First-principles data

Calculations on a (110)-oriented slab of Zr$_{4}$NbPd$_{3}$ (about 7 Å thick, with silver in place of the outermost palladium) with HSE yield a density of states within about 0.2 eV of the Fermi energy of 0.926 states/eV per atom.
With HSE, we obtain for the (101) surface of Hf5Te4 [I4/m] (10.5 Å film) a density of states within about 0.2 eV of the Fermi energy of 0.429 states/eV per atom.
With OFR2, we obtain for Nb$_{2}$Ru [#139] a density of states within about 0.2 eV of the Fermi energy of 0.931 states/eV per atom and an average Fermi velocity of 3.956 10⁵ m/s.
Calculations on a (100)-oriented surface of Ti$_{8}$Si [#139] (d$_{slab}$ = 4.3 Å) with HSE yield a density of states within about 0.2 eV of the Fermi energy of 0.690 states/eV per atom.